Simulation summary

Compound & Symmetry & Case & Method & Formation energy [eV] \\
\hline
Zn2CdMg3Se6 & Cm, No. 8 & neutral Mg monovacancy (site 3 of 3), relative to the pure elements, supercell of 36 atoms & SevenNet-l3i5 (machine-learned potential) & 4.12 \\
Co6Zr2B & Fm-3m, No. 225 & neutral Zr antisite on the Co site, relative to the pure elements, supercell of 36 atoms & PET-OMat-S (machine-learned potential) & 1.60 \\